compound & system & method & remark & result \\
\hline
solid Ba(C11H21N2)2 (C11H21N2 has SMILES CC(=CC(C)=NC(C)C)[N-]C(C)C) & hypothetical molecular crystal, C2/c, primitive cell containing 2 f.u., structure prototype: the Sr analog & r2SCAN+rVV10//rev-vdW-DF2 & the same calculation in rev-vdW-DF2 missed its lab check on differences between like compounds & static-lattice sublimation energy 154.1 kJ/mol; enthalpy of sublimation at 298 K, estimated as the static sublimation energy minus 2RT 149.2 kJ/mol \\
solid Al(C7H19Si2)2(C5H11Si) (C7H19Si2 has SMILES C[Si](C)(C)[CH-][Si](C)(C)C, C5H11Si has SMILES [CH-]=C[Si](C)(C)C) & crystal of discrete molecules packed in P1̄, 2 f.u. in the primitive cell & r2SCAN-D4//rev-vdW-DF2 & the same calculation in rev-vdW-DF2 missed its lab check on differences between like compounds & static-lattice sublimation energy 117.3 kJ/mol; enthalpy of sublimation at 298 K, estimated as the static sublimation energy minus 2RT 112.4 kJ/mol; D4 dispersion contribution to the static sublimation energy 92.0 kJ/mol \\
solid Sn(dmae)2 & molecular crystal, space group Aea2, 2 formula units per primitive cell & r2SCAN+rVV10//rev-vdW-DF2 & the same calculation in rev-vdW-DF2 missed its lab check on differences between like compounds & static-lattice sublimation energy 102.2 kJ/mol; subl. enthalpy (298 K) 97.5 kJ/mol \\
solid Ta(C5H10N)5 (C5H10N has SMILES C1CC[N-]CC1) & crystal of discrete molecules packed in P21/c, 4 f.u. in the primitive cell & r2SCAN-D4//rev-vdW-DF2 & the same calculation in rev-vdW-DF2 missed its lab check on differences between like compounds & static-lattice sublimation energy 128.0 kJ/mol; enthalpy of sublimation at 298 K, estimated as the static sublimation energy minus 2RT 123.0 kJ/mol; D4 dispersion contribution to the static sublimation energy 100.4 kJ/mol \\